Within PET-OMat-S (machine-learned potential), IrPdCuGa (F-43m) (remark: without LO-TO splitting) is found to have a highest zone-center phonon of 206 cm⁻¹.
Within r²SCAN+rVV10, Cd₃GeI₈ (R-3m) (remark: without LO-TO splitting) is found to have a highest zone-center phonon of 153 cm⁻¹.
Ag₂Pd₃Zn (P4/mmm) was studied in HSE06 (remark: without LO-TO splitting), where its highest zone-center phonon equals 207 cm⁻¹.
Within MACE-MPA-0 (machine-learned potential), Ti₄PN₂S (P-6m2) (remark: without LO-TO splitting) is found to have a highest zone-center phonon of 431 cm⁻¹.